r²SCAN predicts that SrAg₃Cs₄F₁₂ in Im3̄m, #229 has a NN Ag–F separation of 2.15 Å, a NN Sr–F separation of 2.36 Å and a NN Cs–F separation of 3.19 Å.
r²SCAN gives RbSnH3 in Pnma a NN Sn–H separation of 1.80 Å and a NN Rb–H separation of 3.00 Å.
r²SCAN predicts that In₄ZnPt in P4/mmm, #123 has a NN Pt–In separation of 2.78 Å and a NN Zn–In separation of 2.81 Å.
r2SCAN+rVV10 gives ReOF₃ in P4₂/mnm, #136 a NN Re–F separation of 1.85 Å and a NN Re–O separation of 1.85 Å.